Calculated properties

[PBE] NiAs₂Se₆ (P3̄1m, trigonal): density of states within about 0.2 eV of the Fermi level = 0.798 states/eV per atom
[PBE] RuCoNiSi₆ (P3m1, trigonal): density of states within about 0.2 eV of the Fermi level = 0.347 states/eV per atom
[LDA] Sn₂GePb (P3m1, trigonal): density of states within about 0.2 eV of the Fermi level = 0.254 states/eV per atom, mean Fermi velocity = 4.077 10⁵ m/s
[PBE] Ti₃NbB₄ (Pm, monoclinic), -1.2% biaxial strain in the (010) plane: density of states within about 0.2 eV of the Fermi level = 0.459 states/eV per atom, energy relative to the unstrained cell = 5.302 meV/atom, mean in-plane stress, positive in tension = -6.474 GPa